Simulation summary

compound & system & method & remark & result \\
\hline
the reaction Al(CH3)2(Cp)* → Al(CH3)2* + (Cp)* on Al-terminated NiAl(100) & - & rev-vdW-DF2 & this method missed its lab check; no saddle was found on the path & barrier along the proposed path, relative to the gas-phase reactant -2.52 eV \\
ZB GaAs & hydrogen-oxygen pair (H$_\text{i}$–O$_\text{As}$), q = +2, point group Cs & HSE06 at r²SCAN's lattice & - & bond length r(O–H) at the defect centre (64-site cell, one-point Brillouin-zone sampling) 0.968 Å \\